Calculated properties

* MgGeP2 (Pna21), (010) surface, 16.3 Å film: HSE06 valence band maximum below the vacuum level 5.9 eV
* Na3BS3 (C2/c): LDA theoretical energy gap 2.3 eV
* Cd3Se2Te (P3m1), S substituting for Se (site 1 of 2), 1 out of 18: LDA theoretical E_gap (HOMO-LUMO) 0.000 eV
* AlInS3(10-10) slab (P63/mmc), 13.5-Å-thick slab: PBEsol (remark: doubtful: it includes the strain energy of another functional's geometry) specific surface energy 0.5 J m⁻²